Computed values

Within ωB97M-V//r²SCAN+rVV10, the etch step (*Si)2(*SiCl)GeCl + Cl2(g) → (*Si)(*SiCl)GeCl2 + *SiCl (Cl2 breaking the Ge-Si back bond; Ge in place of the reacting Si atom) on (2×1) Si(100) with Cl on every dimer atom, one each (lateral cell area of 1.18 nm²) (remark: not checked against measurements) is found to have an E_ads before reaction (negative = bound) of -0.18 eV and a reaction energy from the separated reactants to the product of -1.44 eV.
Within HSE06-D3(BJ)//r²SCAN+rVV10 with a ωB97M-V cluster correction, the reaction O-MoCl4* + GeH4 → O-MoHCl3* + GeH3Cl (ligand swap with a co-reactant; following O-H* + MoCl5 → O-MoCl4* + HCl; the grafted Mo is bonded to one O of the surface) on α-cristobalite SiO2(101) with 4.9 single silanols per nm² (1.63 nm² cell) (remark: not checked against measurements) is found to have an E_ads before reaction (negative = bound) of -0.18 eV, an E(separated products) − E(separated reactants) of 0.12 eV, a reaction energy to the adsorbed product state, referenced to the separated reactants, before desorption of -0.47 eV and a product desorption energy of 0.59 eV.
The etch step (*Ge)(*Si)(*SiCl)GeCl + HCl(g) → (*Si)(*SiCl)GeCl2 + *GeH (HCl breaking the Ge-Ge back bond) on Si0.5Ge0.5(100)-(2×1), with one Cl on each dimer atom (at the Ge that starts bonded to Cl at 2.16, Si at 2.40, Si at 2.47 and Ge at 2.44 Å, whose 2.44 Å bond breaks, 1.22 nm² cell) was studied in r²SCAN+rVV10 (remark: not checked against measurements; one random arrangement of the alloy), where its adsorption energy E_ads before reaction (negative = exothermic) equals -0.17 eV and its reaction energy from separated reactants to product equals 0.55 eV.